## C₁₈H₁₀N₂SSe [Pmn2₁]
r2SCAN+rVV10 results
shortest C–H bond length: 1.08 Å
shortest C–N bond length: 1.31 Å
nearest-neighbour spacing d(C–C): 1.37 Å
shortest C–S bond length: 1.76 Å
shortest C–Se bond length: 1.91 Å

## Ba₂MgAg₄Sn₃ [P4̄m2]
DFT-r2SCAN results
volume-normalized absorption cross section of a small nanosphere in water (400–700 nm): 24 μm²/μm³
volume-normalized absorption cross section of a small nanosphere in water (700–1350 nm): 6.8 μm²/μm³

## BiSc₆S₃ [P2₁/m]
DFT-r2SCAN results
plasma energy ħω_p: 1.59 eV
rms electron group velocity at EF: 2.00 ×10⁵ m/s
ρλ: 42.8 ×10⁻¹⁶ Ω m²
plasma frequency along the direction where it is lowest: 1.04 eV
largest principal plasma frequency: 2.18 eV
ρ × λ (best axis): 25.3 ×10⁻¹⁶ Ω m²

## Cd₂OSe [Cmc2₁]
DFT-r2SCAN results
volume-normalized absorption cross section of a small nanosphere in water (400–700 nm): 4.6 μm²/μm³
volume-normalized absorption cross section of a small nanosphere in water (700–1350 nm): 2.1 μm²/μm³

## Y₂Ni₄Al₅ [Fmmm]
DFT-r2SCAN results
CIELAB lightness: 75
CIELAB a* (+ red, − green): 2
b*: 1
C*: 2

## LVOP (LiVO(PO₄)) [P1̄]
r2SCAN+U results
second-order elastic constant C11: 128 GPa
second-order elastic constant C12: 59.6 GPa
second-order elastic constant C13: 82.6 GPa
second-order elastic constant C22: 149 GPa
second-order elastic constant C23: 52.9 GPa
second-order elastic constant C33: 180 GPa

## V₂CS [P6₃/mmc]
DFT-r2SCAN results
inverse volume compressibility: 171 GPa

## Fe₃Co₄ [Cm]
DFT-r2SCAN results
plasma energy ħω_p: 6.96 eV
rms electron group velocity at EF: 5.71 ×10⁵ m/s
ρλ: 8.09 ×10⁻¹⁶ Ω m²
plasma frequency along the direction where it is lowest: 6.87 eV
largest principal plasma frequency: 7.10 eV
ρ × λ (best axis): 7.49 ×10⁻¹⁶ Ω m²